DFT results

Tm3PbSi (thulium lead silicide) (space group Pm-3m, No. 221) was studied in DFT (PBEsol), where its calculated energy gap equals 0.00 eV. Experimentally, unstrained TiO2 (anatase, I41/amd) has an electron mass of 1 m_e (single crystal). TiO2(B) (space group C2/m, No. 12) (-1% [100] uniaxial strain) was studied in DFT (PBEsol), where its effective mass of electrons equals 1.98 m_0.